First-principles data

Ag2AsS3 (space group Imm2) was studied in DFT-LDA, where its calculated band gap equals 0.0 eV.

Cs4SSe (space group R-3m) was studied in HSE06 hybrid DFT, where its calculated band gap equals 2.7 eV.